Within dielectric-dependent PBE0, amorphous Hf0.6Si0.4O1.45N0.36 on GaN (remark: a learned potential made the glass) is found to have a theoretical gate dielectric bandgap of 5.738 eV.

Within r2SCAN+rVV10 with HSE06 band edges, PtSeS on MoTeSe (remark: this method failed a lab check: barrier for holes) is found to have a ΔE_v (MoTeSe relative to PtSeS) of 0.886 eV.